First-principles data

HSE06 gives polar orthorhombic (Pca21) ZrO2 with Ge on 3.12% of the cation sites and Ce on 3.12% of the cation sites (mechanically free, single Zr30GeCeO64 SQS, monodomain, long axis as 1, polarization as 3, sign of P taken from the fluorite reference) (remark: not checked against measurements) an elastic modulus C44 of 82 GPa, an elastic modulus C55 of 68 GPa and an elastic modulus C66 of 106 GPa. PBEsol gives Sn on Ga's site next to a vacancy of Ga in zinc-blende GaP (space group F-43m) (in the lowest form on its migration path) (remark: a rival form or path lies close; not checked against measurements) a lowest diagonal component of the elastic dipole tensor in its principal axes, for charge state -2 and a Fermi level at the valence band edge (positive if it swells the crystal) of -5.4 eV, a middle of the three eigenvalues of the elastic dipole P, charge state q = -2, Fermi level pinned at the VBM, P > 0 for expansion of -4.3 eV and a P_1 in the -2 charge state for E_F = E_v (elastic dipole principal values ordered P_1 ≥ P_2 ≥ P_3, positive for dilatation of the crystal) of -3.9 eV.